DFT results

According to HSE06 on r2SCAN geometries, a Zn atom (bonded to 5 O; 3.64 Å from the defect) at an O vacancy holding one H (charge +1; as H on metal; the missing O was bonded to 2 In and 1 Zn; nearest metals In at 2.1 Å, In at 2.1 Å, Zn at 2.7 Å, Zn at 3.6 Å and Zn at 3.6 Å) in low-density amorphous structure of InGaZnO4 at 5.53 grams per cubic centimetre (remark: such values missed their lab check; a learned potential made the glass) has a ⁶⁷Zn quadrupolar coupling constant C_Q of -14.7 MHz. According to HSE06 on r2SCAN geometries, a Zn atom (bonded to 4 O; 3.57 Å from the defect) at an O vacancy holding one H (charge -1; as H on metal; the missing O was bonded to 1 In and 3 Zn; nearest metals Zn at 2.0 Å, Zn at 2.1 Å, Zn at 2.4 Å, In at 2.5 Å and Zn at 3.1 Å) in a-InZnO (In:Zn = 1:3) (remark: such values missed their lab check; a learned potential made the glass; it may ionize in a larger cell; metals trap two of the electrons, and in HSE06 such forms are almost never as stable as charge +1; includes a lasting rearrangement of the glass) has a ⁶⁷Zn quadrupolar coupling constant C_Q of 42.6 MHz. At the LAK on r2SCAN geometries level, a Zn atom (bonded to 5 O; 3.38 Å from the defect) at interstitial H (charge -1; as a hydroxyl; nearest metals Ga at 2.4 Å, Ga at 2.5 Å, Zn at 2.5 Å, Ga at 2.7 Å and Ga at 2.9 Å) in a-GaZnO (Ga:Zn = 1:1) (remark: such values missed their lab check; a learned potential made the glass; metals trap two of the electrons, and in HSE06 such forms are almost never as stable as charge +1; includes a lasting rearrangement of the glass) shows a ⁶⁷Zn quadrupolar coupling constant C_Q of -12.6 MHz. At the LAK on r2SCAN geometries level, a Zn atom (bonded to 4 O; 3.21 Å from the defect) at interstitial H (charge -1; as a hydroxyl; nearest metals Zn at 2.3 Å, Zn at 2.3 Å, Zn at 2.6 Å, Zn at 2.7 Å and Zn at 2.9 Å) in a-InZnO (In:Zn = 1:5) (remark: such values missed their lab check; a learned potential made the glass; it may ionize in a larger cell; metals trap two of the electrons, and in HSE06 such forms are almost never as stable as charge +1) shows a ⁶⁷Zn quadrupolar coupling constant C_Q of 16.2 MHz. At the LAK on r2SCAN geometries level, a Zn atom (neighbours O at 1.91, 1.92 and 1.95 Å; H at 1.66 Å; nearest metal Zn at 2.81 Å; 1.66 Å from the defect) at an O vacancy holding two H (charge 0; as two H on metals; the missing O was bonded to 2 Ga and 1 Zn; nearest metals Ga at 1.8 Å, Zn at 2.0 Å, Zn at 2.5 Å, Zn at 2.6 Å and Zn at 3.5 Å) in a-GaZnO (Ga:Zn = 1:2) (remark: such values missed their lab check; a learned potential made the glass; includes a lasting rearrangement of the glass) shows a ⁶⁷Zn quadrupolar coupling constant C_Q of 14.0 MHz and an asymmetry η_Q of the quadrupole coupling tensor of 0.36. According to HSE06 on r2SCAN geometries, a Zn atom (bonded to 4 O; 3.58 Å from the defect) at an O vacancy holding one H (charge -1; as H on metal; the missing O was bonded to 1 In, 1 Ga and 2 Zn; nearest metals Zn at 2.0 Å, In at 2.1 Å, Zn at 2.3 Å, Ga at 2.4 Å and Zn at 2.9 Å) in In-Ga-Zn oxide (amorphous, 5:1:6 metal atomic ratio) (remark: such values missed their lab check; a learned potential made the glass; it may ionize in a larger cell; metals trap two of the electrons, and in HSE06 such forms are almost never as stable as charge +1; the sign means little, as η is near 1) has a ⁶⁷Zn quadrupolar coupling constant C_Q of 10.3 MHz. According to r2SCAN, a Zn atom (bonded to 4 O; 2.32 Å from the defect) at an O vacancy holding one H (charge -1; as H on metal; the missing O was bonded to 2 In and 2 Zn; nearest metals Zn at 1.9 Å, In at 1.9 Å, Zn at 2.3 Å, In at 2.6 Å and Zn at 3.7 Å) in In-Ga-Zn oxide (amorphous, 2:1:3 metal atomic ratio) (remark: such values missed their lab check; a learned potential made the glass; it may ionize in a larger cell; metals trap two of the electrons, and in HSE06 such forms are almost never as stable as charge +1) has a ⁶⁷Zn quadrupolar coupling constant C_Q of -14.0 MHz and an asymmetry η_Q of the quadrupole coupling tensor of 0.21. At the r2SCAN level, a Zn atom (bonded to 3 O; to 4 O without the defect; 3.89 Å from the defect) at an O vacancy holding two H (charge 0; as two H on metals; the missing O was bonded to 1 In and 2 Ga; nearest metals Ga at 2.1 Å, Ga at 2.4 Å, In at 2.5 Å, Ga at 2.9 Å and Ga at 3.3 Å) in amorphous In-Ga-Zn oxide (In:Ga:Zn = 1:4:1) (remark: such values missed their lab check; a learned potential made the glass) shows a ⁶⁷Zn quadrupolar coupling constant C_Q of 40.7 MHz and an asymmetry η_Q of the quadrupole coupling tensor of 0.74. According to r2SCAN, a Zn atom (bonded to 4 O; to 5 O without the defect; 2.70 Å from the defect) at an O vacancy (charge +2; the missing O was bonded to 1 In and 3 Zn; nearest metals In at 1.6 Å, Zn at 2.5 Å, Zn at 2.5 Å, Zn at 2.7 Å and Ga at 3.0 Å) in In-Ga-Zn oxide (amorphous, 1:1:4 metal atomic ratio) (remark: such values missed their lab check; a learned potential made the glass) has a ⁶⁷Zn quadrupolar coupling constant C_Q of 23.8 MHz and an asymmetry η_Q of the quadrupole coupling tensor of 0.81. At the HSE06 on r2SCAN geometries level, a Zn atom (bonded to 5 O at 1.98 to 2.23 Å) in amorphous In-Ga-Zn oxide (In:Ga:Zn = 3:1:2) (defect-free, quenched sample 3) (remark: such values missed their lab check; a learned potential made the glass) shows a ⁶⁷Zn quadrupolar coupling constant C_Q of 13.3 MHz. According to r2SCAN, a Zn atom (bonded to 4 O at 1.91 to 2.04 Å) in a-GaZnO (Ga:Zn = 1:5) (quenched sample no. 1, free of defects) (remark: such values missed their lab check; a learned potential made the glass) has a ⁶⁷Zn quadrupolar coupling constant C_Q of 18.1 MHz and an asymmetry η_Q of the quadrupole coupling tensor of 0.86. According to LAK on r2SCAN geometries, a Zn atom (bonded to 4 O at 1.89 to 2.05 Å) in amorphous In-Ga-Zn oxide (In:Ga:Zn = 2:2:1) (defect-free, quenched sample 2) (remark: such values missed their lab check; a learned potential made the glass) has a ⁶⁷Zn quadrupolar coupling constant C_Q of -17.6 MHz. At the HSE06 on r2SCAN geometries level, a Zn atom (bonded to 4 O; 2.82 Å from the defect) at interstitial H (charge -1; as a hydroxyl; nearest metals Ga at 2.3 Å, Zn at 2.5 Å, In at 2.7 Å, In at 2.8 Å and Zn at 2.8 Å) in In-Ga-Zn oxide (amorphous, 2:1:1 metal atomic ratio) (remark: such values missed their lab check; a learned potential made the glass; it may ionize in a larger cell; metals trap two of the electrons, and in HSE06 such forms are almost never as stable as charge +1; includes a lasting rearrangement of the glass) shows a ⁶⁷Zn quadrupolar coupling constant C_Q of -15.3 MHz. At the r2SCAN level, a Zn atom (bonded to 3 O and 1 H; to 4 O without the defect; 1.98 Å from the defect) at an O vacancy holding two H (charge +2; as one H on metal and a hydroxyl; the missing O was bonded to 1 In and 3 Zn; nearest metals Zn at 2.0 Å, Zn at 2.0 Å, In at 2.1 Å, Zn at 2.4 Å and Zn at 3.6 Å) in In-Ga-Zn oxide (amorphous, 1:1:2 metal atomic ratio) (remark: such values missed their lab check; a learned potential made the glass) shows a ⁶⁷Zn quadrupolar coupling constant C_Q of 38.5 MHz and an asymmetry η_Q of the quadrupole coupling tensor of 0.53. At the HSE06 on r2SCAN geometries level, a Zn atom (bonded to 4 O; 2.98 Å from the defect) at an O vacancy holding one H (charge -1; as H on metal; the missing O was bonded to 2 In and 1 Zn; nearest metals In at 1.6 Å, In at 2.1 Å, In at 2.2 Å, Zn at 2.6 Å and Zn at 3.1 Å) in In-Ga-Zn oxide (amorphous, 3:1:1 metal atomic ratio) (remark: such values missed their lab check; a learned potential made the glass; it may ionize in a larger cell; metals trap two of the electrons, and in HSE06 such forms are almost never as stable as charge +1) shows a ⁶⁷Zn quadrupolar coupling constant C_Q of 21.3 MHz. According to r2SCAN with semicore states, a Zn atom (bonded to 4 O at 1.92 to 2.08 Å) in amorphous In-Ga-Zn oxide (In:Ga:Zn = 4:2:3) (defect-free, quenched sample 1) (remark: such values missed their lab check; a learned potential made the glass; the sign means little, as η is near 1) has a ⁶⁷Zn quadrupolar coupling constant C_Q of 21.3 MHz. At the HSE06 on r2SCAN geometries level, a Zn atom (bonded to 5 O; 3.69 Å from the defect) at an O vacancy holding one H (charge -1; as H on metal; the missing O was bonded to 1 In and 3 Zn; nearest metals Zn at 1.8 Å, Zn at 2.1 Å, In at 2.2 Å, Zn at 2.4 Å and Zn at 3.3 Å) in a-InZnO (In:Zn = 1:1) (remark: such values missed their lab check; a learned potential made the glass; it may ionize in a larger cell; metals trap two of the electrons, and in HSE06 such forms are almost never as stable as charge +1) shows a ⁶⁷Zn quadrupolar coupling constant C_Q of -17.0 MHz. At the HSE06 on r2SCAN geometries level, a Zn atom (bonded to 4 O at 1.92 to 2.10 Å) in In-Ga-Zn oxide (amorphous, 5:1:3 metal atomic ratio) (quenched sample no. 2, free of defects) (remark: such values missed their lab check; a learned potential made the glass) shows a ⁶⁷Zn quadrupolar coupling constant C_Q of 25.3 MHz. At the r2SCAN with semicore states level, a Zn atom (bonded to 4 O at 1.94 to 2.10 Å) in amorphous In-Ga-Zn oxide (In:Ga:Zn = 1:3:2) (defect-free, quenched sample 4) (remark: such values missed their lab check; a learned potential made the glass) shows a ⁶⁷Zn quadrupolar coupling constant C_Q of 17.4 MHz.